Calculated properties

Calculations on cubic LiCa$_2$In [Fm$\bar{3}$m, #225] with MACE-MPA-0 (machine-learned potential) yield an average volume per atom of 29.2 Å³/atom.